Simulation summary

With harmonic transition-state theory on RPBE//rev-vdW-DF2, we obtain for MoOBr3* dissociation to MoOBr2* + Br* at the (111) surface of molybdenum a log10(k_1/s⁻¹), forward step, T = 200 °C of 12.2, a log10(k_1/s⁻¹), forward step, T = 300 °C of 12.2, a log10(k_1/s⁻¹), forward step, T = 400 °C of 12.2 and a 300 °C reverse rate constant per site at unit coverages, log10(k/s⁻¹) of -3.9.
Calculations on the reaction Ru(C2H5)Cp(CO)2* → Ru(C2H4)Cp(CO)2* + H* on Ru(10-15) with harmonic transition-state theory on rev-vdW-DF2 (remark: this method missed its lab check on barriers) yield a log10(k_1/s⁻¹), forward step, T = 200 °C of 0.9, a log10(k_1/s⁻¹), forward step, T = 300 °C of 2.9, a log10(k_1/s⁻¹), forward step, T = 400 °C of 4.4, a 300 °C reverse rate constant per site at unit coverages, log10(k/s⁻¹) of -12.1 and a log10 of the probability of reaction per surface impingement from the gas at 300 °C of 0.0.
Calculations on CH2CCHCH* + O* → CHCHCCH* + OH* on Rh(111) with harmonic transition-state theory on RPBE//rev-vdW-DF2 yield a log10 of the forward rate constant in s⁻¹ at 200 °C, per site at unit coverages of -1.6, a log10 of the forward rate constant in s⁻¹ at 300 °C, per site at unit coverages of 1.0, a log10 of the forward rate constant in s⁻¹ at 400 °C, per site at unit coverages of 2.8 and a 300 °C reverse rate constant per site at unit coverages, log10(k/s⁻¹) of 3.2.